| Formula | Space group | Case | Functional | Remark | Volume [Å³ per atom] |
|---|---|---|---|---|---|
| Zr2Mo2CN3 | Imm2 | +1% [010] uniaxial strain | r2SCAN | - | 11 |
| AgCu2AsSe4 | I-42m | - | LDA | - | 22 |
| Ba2CuAg3O4 | C2/m | biaxially strained by +2.4% in the (001) plane | CHGNet 0.3.0 (machine-learned potential) | - | 19 |
| Ca2LaPt2PdSn3 | Amm2 | - | optPBE-vdW | - | 23 |
| La2PdAs2 | P63/mmc | at 1.5 GPa | r2SCAN | - | 25 |
| C14H10N4S4 | C2/m | -2.4% [001] uniaxial strain | rVV10 | - | 11 |
| Ti8Cr | I4/mmm | - | PBEsol | - | 16 |
| Nb5Mo4Co | P4/mmm | - | r2SCAN | - | 16 |
| Mn2Fe3Zn3 | Pmmm | - | PBEsol | - | 12 |
| Ca2Rh3Pt | R-3m | P = 7.5 GPa | PET-OMat-S (machine-learned potential) | - | 17 |
| Al2W2O7 | C2/m | P = 5 GPa | HSE06 | doubtful: it relaxed to a cell whose proportions differ from the given one's by over 8% | 10 |
| ScNi3B2 | P6/mmm | - | WC | - | 10 |